Relaxed structures from a DFT study of Ti at the coincidence interface of Mo(110) with two sheets of graphene

They can include metastable forms and reference structures, such as a clean host or a free molecule. Learned potentials proposed many of the starting structures, and made any amorphous part.

A slab (C88Mo96Ti), relaxed in r2SCAN+rVV10 with the first 60 atoms held:
185
Lattice="1.8149 10.2666 0 -9.9819 5.1333 0 0 0 30.06" pbc="T T F"
C -5.473 10.73 9.573
C -4.086 11.024 9.614
C -4.894 8.398 9.722
C -5.863 9.403 9.737
C -6.438 11.729 9.739
C -3.52 8.694 9.757
C -3.122 10.023 9.778
C -3.699 12.345 9.825
C -6.036 13.057 9.795
C -4.665 13.352 9.801
C -5.284 7.086 10
C -2.564 7.698 10.038
C -6.088 4.4 10.061
C -4.325 6.07 10.112
C -2.96 6.374 10.145
C -7.204 9.109 10.107
C -1.772 10.313 10.148
C -7.791 11.437 10.077
C -6.99 14.052 10.092
C -4.173 2.376 10.19
C -4.732 4.732 10.185
C -8.411 5.111 10.191
C -7.046 5.419 10.156
C -6.639 6.76 10.165
C 1.209 7.289 10.248
C -1.184 7.99 10.241
C -8.188 10.099 10.226
C -3.769 3.719 10.337
C -2.386 4.034 10.342
C 0.403 4.657 10.347
C -1.989 5.363 10.343
C -0.193 6.996 10.321
C -8.987 7.451 10.337
C -7.604 7.77 10.289
C -0.783 9.33 10.274
C -1.373 11.651 10.318
C -8.371 13.76 10.276
C -1.795 1.696 10.385
C 0.005 3.324 10.447
C -0.593 5.658 10.414
C -9.383 6.122 10.379
C 0.618 9.624 10.358
C -0.797 0.695 10.466
C -1.396 3.029 10.454
Mo -7.962 4.524 12.526
Mo -5.227 4.489 12.514
Mo -3.43 7.044 12.519
Mo -6.158 7.075 12.505
Mo -7.042 9.609 12.515
Mo -7.939 12.18 12.54
Mo -2.529 12.222 12.537
Mo -1.604 1.899 12.626
Mo -2.489 4.467 12.597
Mo 0.206 4.518 12.61
Mo -8.897 7.095 12.6
Mo -0.707 7.073 12.592
Mo -4.327 9.641 12.594
Mo -1.64 9.649 12.56
Mo 1.114 9.608 12.603
Mo -5.235 12.199 12.588
Ti -3.298 8.511 4.881
C -5.301 10.695 6.444
C -4.308 9.684 6.461
C -6.667 10.377 6.518
C -4.893 12.016 6.523
C -4.718 8.331 6.594
C -1.95 8.985 6.618
C -2.934 9.992 6.628
C -7.641 11.38 6.58
C -3.512 12.322 6.64
C -7.24 12.712 6.604
C -5.869 13.02 6.607
C 0.97 5.937 6.712
C -0.006 6.939 6.711
C -2.359 7.632 6.689
C -6.1 8.037 6.691
C 0.397 8.279 6.694
C -7.068 9.042 6.662
C -0.569 9.285 6.704
C -2.53 11.322 6.667
C -8.216 13.717 6.717
C -4.929 3.374 6.801
C -7.283 4.076 6.76
C -5.909 4.381 6.819
C -1.369 6.626 6.781
C -3.737 7.342 6.811
C -0.178 10.607 6.849
C -1.162 11.617 6.846
C -0.624 0.643 6.95
C -3.559 3.68 6.937
C 0.573 4.613 6.86
C -8.256 5.076 6.876
C -1.773 5.313 6.939
C -5.509 5.706 6.87
C -4.135 6.008 6.877
C -7.857 6.407 6.933
C -6.49 6.717 6.856
C -8.429 8.74 6.85
C -7.815 15.039 6.858
C -0.224 1.974 7.029
C -2.578 2.672 6.972
C -1.201 2.978 7.041
C -0.795 4.308 6.986
C -3.156 5.007 6.951
C -8.831 7.415 6.974
Mo -6.163 3.215 14.708
Mo -3.447 3.212 14.74
Mo -7.05 5.778 14.701
Mo -4.333 5.789 14.698
Mo -2.513 8.336 14.732
Mo 0.204 8.344 14.741
Mo -7.935 8.355 14.732
Mo -5.224 8.352 14.702
Mo -8.848 10.924 14.735
Mo -6.143 10.929 14.714
Mo -3.435 10.903 14.724
Mo -0.723 10.904 14.747
Mo -7.059 13.487 14.734
Mo -0.7 3.216 14.78
Mo -9.772 5.78 14.768
Mo -1.61 5.782 14.761
Mo -1.616 1.932 16.972
Mo -7.956 4.495 16.957
Mo -5.245 4.502 16.955
Mo -2.526 4.503 16.963
Mo 0.214 4.498 16.97
Mo -8.859 7.061 16.963
Mo -6.141 7.063 16.954
Mo -3.431 7.068 16.955
Mo -0.698 7.061 16.969
Mo -7.048 9.631 16.96
Mo -4.335 9.632 16.953
Mo -1.614 9.628 16.967
Mo 1.109 9.633 16.971
Mo -7.958 12.2 16.964
Mo -5.238 12.198 16.955
Mo -2.525 12.2 16.964
Mo -6.149 3.218 19.192
Mo -3.429 3.216 19.193
Mo -0.702 3.215 19.19
Mo -9.775 5.781 19.191
Mo -7.053 5.782 19.192
Mo -4.333 5.782 19.191
Mo -1.611 5.781 19.19
Mo -7.957 8.348 19.193
Mo -5.238 8.346 19.191
Mo -2.519 8.349 19.189
Mo 0.205 8.348 19.196
Mo -8.866 10.914 19.197
Mo -6.144 10.914 19.19
Mo -3.428 10.916 19.191
Mo -0.706 10.916 19.198
Mo -7.052 13.481 19.19
Mo -1.61 1.931 21.426
Mo -7.961 4.5 21.426
Mo -5.241 4.498 21.426
Mo -2.517 4.497 21.426
Mo 0.205 4.499 21.426
Mo -8.869 7.066 21.427
Mo -6.146 7.065 21.425
Mo -3.425 7.063 21.425
Mo -0.703 7.066 21.428
Mo -7.053 9.629 21.426
Mo -4.331 9.631 21.425
Mo -1.61 9.633 21.427
Mo 1.113 9.631 21.428
Mo -7.961 12.197 21.427
Mo -5.24 12.199 21.425
Mo -2.519 12.2 21.426
Mo -6.148 3.216 23.556
Mo -3.425 3.216 23.554
Mo -0.702 3.215 23.555
Mo -9.777 5.782 23.555
Mo -7.055 5.78 23.555
Mo -4.331 5.783 23.555
Mo -1.61 5.781 23.554
Mo -7.961 8.347 23.554
Mo -5.239 8.348 23.556
Mo -2.519 8.35 23.555
Mo 0.205 8.348 23.555
Mo -8.869 10.914 23.554
Mo -6.145 10.914 23.555
Mo -3.426 10.916 23.555
Mo -0.703 10.916 23.554
Mo -7.053 13.481 23.556

A slab (C88Mo96), relaxed in r2SCAN+rVV10 with the first 60 atoms held:
184
Lattice="1.8149 10.2666 0 -9.9819 5.1333 0 0 0 30.06" pbc="T T F"
C -5.473 10.73 9.573
C -4.086 11.024 9.614
C -4.894 8.398 9.722
C -5.863 9.403 9.737
C -6.438 11.729 9.739
C -3.52 8.694 9.757
C -3.122 10.023 9.778
C -3.699 12.345 9.825
C -6.036 13.057 9.795
C -4.665 13.352 9.801
C -5.284 7.086 10
C -2.564 7.698 10.038
C -6.088 4.4 10.061
C -4.325 6.07 10.112
C -2.96 6.374 10.145
C -7.204 9.109 10.107
C -1.772 10.313 10.148
C -7.791 11.437 10.077
C -6.99 14.052 10.092
C -4.173 2.376 10.19
C -4.732 4.732 10.185
C -8.411 5.111 10.191
C -7.046 5.419 10.156
C -6.639 6.76 10.165
C 1.209 7.289 10.248
C -1.184 7.99 10.241
C -8.188 10.099 10.226
C -3.769 3.719 10.337
C -2.386 4.034 10.342
C 0.403 4.657 10.347
C -1.989 5.363 10.343
C -0.193 6.996 10.321
C -8.987 7.451 10.337
C -7.604 7.77 10.289
C -0.783 9.33 10.274
C -1.373 11.651 10.318
C -8.371 13.76 10.276
C -1.795 1.696 10.385
C 0.005 3.324 10.447
C -0.593 5.658 10.414
C -9.383 6.122 10.379
C 0.618 9.624 10.358
C -0.797 0.695 10.466
C -1.396 3.029 10.454
Mo -7.962 4.524 12.526
Mo -5.227 4.489 12.514
Mo -3.43 7.044 12.519
Mo -6.158 7.075 12.505
Mo -7.042 9.609 12.515
Mo -7.939 12.18 12.54
Mo -2.529 12.222 12.537
Mo -1.604 1.899 12.626
Mo -2.489 4.467 12.597
Mo 0.206 4.518 12.61
Mo -8.897 7.095 12.6
Mo -0.707 7.073 12.592
Mo -4.327 9.641 12.594
Mo -1.64 9.649 12.56
Mo 1.114 9.608 12.603
Mo -5.235 12.199 12.588
C -4.294 9.637 6.5
C -5.275 10.644 6.477
C -4.872 11.975 6.525
C -4.697 8.309 6.596
C -1.943 8.94 6.638
C -2.92 9.946 6.558
C -6.65 10.336 6.554
C -7.628 11.343 6.612
C -2.518 11.274 6.645
C -3.499 12.28 6.628
C -7.225 12.673 6.618
C -5.851 12.98 6.603
C -7.266 4.037 6.737
C 0.985 5.904 6.742
C 0.005 6.91 6.748
C -3.719 7.305 6.697
C -2.345 7.611 6.693
C -6.07 8.005 6.689
C 0.407 8.239 6.726
C -7.05 9.011 6.683
C -0.571 9.246 6.726
C -8.202 13.678 6.726
C -4.915 3.337 6.777
C -5.893 4.343 6.792
C -8.242 5.042 6.841
C -5.492 5.672 6.828
C -4.119 5.981 6.822
C -1.368 6.606 6.794
C -6.469 6.68 6.815
C -0.171 10.572 6.829
C -1.152 11.578 6.818
C -7.801 15.004 6.836
C -0.613 0.609 6.919
C -2.566 2.638 6.939
C -3.546 3.644 6.903
C 0.585 4.579 6.867
C -3.143 4.974 6.91
C -1.769 5.281 6.911
C -7.84 6.372 6.891
C -8.818 7.379 6.944
C -8.416 8.707 6.851
C -0.21 1.938 6.993
C -1.192 2.944 7.007
C -0.788 4.275 6.966
Mo -6.164 3.215 14.708
Mo -3.447 3.212 14.74
Mo -7.05 5.778 14.701
Mo -4.333 5.789 14.698
Mo -2.513 8.336 14.733
Mo 0.204 8.344 14.741
Mo -7.935 8.355 14.732
Mo -5.224 8.352 14.702
Mo -8.848 10.924 14.735
Mo -6.143 10.929 14.715
Mo -3.435 10.903 14.725
Mo -0.723 10.904 14.748
Mo -7.059 13.488 14.734
Mo -0.7 3.216 14.781
Mo -9.772 5.78 14.768
Mo -1.61 5.783 14.761
Mo -1.616 1.932 16.973
Mo -7.956 4.495 16.957
Mo -5.245 4.502 16.956
Mo -2.526 4.503 16.963
Mo 0.214 4.498 16.97
Mo -8.859 7.061 16.963
Mo -6.141 7.063 16.954
Mo -3.431 7.068 16.956
Mo -0.698 7.061 16.969
Mo -7.048 9.631 16.961
Mo -4.335 9.632 16.953
Mo -1.614 9.628 16.967
Mo 1.109 9.633 16.971
Mo -7.958 12.2 16.965
Mo -5.238 12.198 16.955
Mo -2.525 12.2 16.964
Mo -6.149 3.217 19.192
Mo -3.429 3.216 19.194
Mo -0.702 3.215 19.19
Mo -9.775 5.781 19.192
Mo -7.053 5.782 19.192
Mo -4.333 5.782 19.192
Mo -1.611 5.781 19.191
Mo -7.957 8.348 19.193
Mo -5.238 8.347 19.191
Mo -2.519 8.349 19.19
Mo 0.205 8.348 19.197
Mo -8.866 10.914 19.197
Mo -6.144 10.914 19.191
Mo -3.428 10.916 19.191
Mo -0.706 10.916 19.198
Mo -7.053 13.481 19.19
Mo -1.61 1.931 21.427
Mo -7.961 4.5 21.427
Mo -5.24 4.498 21.426
Mo -2.517 4.497 21.427
Mo 0.205 4.499 21.426
Mo -8.869 7.066 21.427
Mo -6.146 7.065 21.426
Mo -3.425 7.063 21.426
Mo -0.703 7.066 21.428
Mo -7.053 9.629 21.426
Mo -4.331 9.631 21.425
Mo -1.611 9.633 21.428
Mo 1.113 9.631 21.428
Mo -7.961 12.197 21.428
Mo -5.24 12.199 21.425
Mo -2.519 12.2 21.426
Mo -6.148 3.216 23.557
Mo -3.426 3.216 23.555
Mo -0.702 3.215 23.556
Mo -9.776 5.782 23.556
Mo -7.056 5.78 23.556
Mo -4.33 5.783 23.556
Mo -1.611 5.782 23.555
Mo -7.96 8.347 23.555
Mo -5.238 8.347 23.556
Mo 0.205 8.348 23.555
Mo -2.519 8.351 23.556
Mo -8.869 10.913 23.554
Mo -6.145 10.915 23.556
Mo -3.426 10.915 23.556
Mo -0.703 10.917 23.555
Mo -7.053 13.48 23.556

A slab (C88Mo96Ti, net moment 3.4 μB), relaxed in r2SCAN+rVV10 with the first 60 atoms held:
185
Lattice="1.8149 10.2666 0 -9.9819 5.1333 0 0 0 30.06" pbc="T T F"
C -5.473 10.73 9.573
C -4.086 11.024 9.614
C -4.894 8.398 9.722
C -5.863 9.403 9.737
C -6.438 11.729 9.739
C -3.52 8.694 9.757
C -3.122 10.023 9.778
C -3.699 12.345 9.825
C -6.036 13.057 9.795
C -4.665 13.352 9.801
C -5.284 7.086 10
C -2.564 7.698 10.038
C -6.088 4.4 10.061
C -4.325 6.07 10.112
C -2.96 6.374 10.145
C -7.204 9.109 10.107
C -1.772 10.313 10.148
C -7.791 11.437 10.077
C -6.99 14.052 10.092
C -4.173 2.376 10.19
C -4.732 4.732 10.185
C -8.411 5.111 10.191
C -7.046 5.419 10.156
C -6.639 6.76 10.165
C 1.209 7.289 10.248
C -1.184 7.99 10.241
C -8.188 10.099 10.226
C -3.769 3.719 10.337
C -2.386 4.034 10.342
C 0.403 4.657 10.347
C -1.989 5.363 10.343
C -0.193 6.996 10.321
C -8.987 7.451 10.337
C -7.604 7.77 10.289
C -0.783 9.33 10.274
C -1.373 11.651 10.318
C -8.371 13.76 10.276
C -1.795 1.696 10.385
C 0.005 3.324 10.447
C -0.593 5.658 10.414
C -9.383 6.122 10.379
C 0.618 9.624 10.358
C -0.797 0.695 10.466
C -1.396 3.029 10.454
Mo -7.962 4.524 12.526
Mo -5.227 4.489 12.514
Mo -3.43 7.044 12.519
Mo -6.158 7.075 12.505
Mo -7.042 9.609 12.515
Mo -7.939 12.18 12.54
Mo -2.529 12.222 12.537
Mo -1.604 1.899 12.626
Mo -2.489 4.467 12.597
Mo 0.206 4.518 12.61
Mo -8.897 7.095 12.6
Mo -0.707 7.073 12.592
Mo -4.327 9.641 12.594
Mo -1.64 9.649 12.56
Mo 1.114 9.608 12.603
Mo -5.235 12.199 12.588
Ti 0.054 3.199 5.106
C -4.324 9.658 6.485
C -2.95 9.966 6.544
C -5.304 10.665 6.466
C -4.901 11.998 6.519
C -4.726 8.33 6.588
C -1.974 8.961 6.622
C -6.675 10.358 6.551
C -2.55 11.295 6.647
C -7.656 11.368 6.609
C -3.53 12.301 6.631
C -7.254 12.696 6.613
C -5.879 13 6.603
C -7.294 4.057 6.75
C 0.958 5.937 6.742
C -0.023 6.934 6.742
C -3.748 7.326 6.693
C -2.377 7.632 6.681
C -6.095 8.027 6.697
C 0.377 8.261 6.717
C -7.067 9.034 6.69
C -0.603 9.267 6.721
C -8.232 13.699 6.724
C -4.947 3.357 6.792
C -5.924 4.364 6.806
C -5.522 5.693 6.843
C -4.149 6.003 6.833
C -1.402 6.63 6.793
C -6.496 6.698 6.834
C -0.204 10.589 6.847
C -1.189 11.597 6.84
C -0.647 0.616 6.95
C -3.582 3.663 6.933
C 0.558 4.61 6.9
C -3.177 5 6.933
C -8.269 5.059 6.866
C -1.808 5.311 6.929
C -7.861 6.383 6.92
C -8.436 8.731 6.887
C -7.833 15.021 6.856
C -2.611 2.656 6.975
C -0.824 4.304 7.011
C -8.841 7.394 6.994
C -0.243 1.95 7.055
C -1.232 2.963 7.068
Mo -6.164 3.215 14.708
Mo -3.447 3.212 14.74
Mo -7.05 5.778 14.701
Mo -4.333 5.789 14.697
Mo -2.513 8.336 14.732
Mo 0.204 8.344 14.741
Mo -7.935 8.355 14.732
Mo -5.224 8.353 14.702
Mo -8.848 10.924 14.735
Mo -6.143 10.929 14.714
Mo -3.435 10.903 14.724
Mo -0.723 10.904 14.747
Mo -7.059 13.488 14.734
Mo -0.7 3.216 14.78
Mo -9.772 5.78 14.768
Mo -1.61 5.782 14.76
Mo -1.616 1.932 16.972
Mo -7.956 4.495 16.957
Mo -5.245 4.502 16.955
Mo -2.526 4.503 16.963
Mo 0.214 4.498 16.97
Mo -8.859 7.061 16.963
Mo -6.141 7.063 16.954
Mo -3.431 7.068 16.955
Mo -0.698 7.061 16.969
Mo -7.048 9.631 16.96
Mo -4.335 9.632 16.953
Mo -1.614 9.628 16.967
Mo 1.109 9.633 16.971
Mo -7.958 12.2 16.964
Mo -5.238 12.198 16.954
Mo -2.525 12.2 16.964
Mo -6.149 3.218 19.192
Mo -3.429 3.216 19.193
Mo -0.702 3.215 19.19
Mo -9.775 5.782 19.191
Mo -7.053 5.782 19.192
Mo -4.333 5.782 19.191
Mo -1.611 5.781 19.19
Mo -7.957 8.348 19.193
Mo -5.238 8.346 19.191
Mo -2.519 8.349 19.189
Mo 0.205 8.348 19.196
Mo -8.866 10.914 19.196
Mo -6.144 10.914 19.19
Mo -3.428 10.916 19.191
Mo -0.706 10.916 19.198
Mo -7.053 13.481 19.19
Mo -1.61 1.931 21.426
Mo -7.961 4.5 21.426
Mo -5.241 4.498 21.426
Mo -2.517 4.497 21.426
Mo 0.205 4.499 21.426
Mo -8.869 7.066 21.427
Mo -6.146 7.065 21.425
Mo -3.425 7.063 21.425
Mo -0.703 7.066 21.427
Mo -7.053 9.63 21.425
Mo -4.331 9.631 21.424
Mo -1.61 9.633 21.427
Mo 1.113 9.631 21.428
Mo -7.961 12.197 21.427
Mo -5.24 12.199 21.425
Mo -2.519 12.2 21.426
Mo -6.148 3.216 23.556
Mo -3.425 3.216 23.554
Mo -0.702 3.215 23.555
Mo -9.777 5.782 23.555
Mo -7.055 5.78 23.555
Mo -4.331 5.783 23.555
Mo -1.61 5.781 23.554
Mo -7.961 8.347 23.554
Mo -5.239 8.348 23.556
Mo -2.519 8.35 23.555
Mo 0.205 8.348 23.555
Mo -8.868 10.914 23.554
Mo -6.145 10.914 23.555
Mo -3.426 10.916 23.555
Mo -0.703 10.916 23.554
Mo -7.053 13.481 23.556
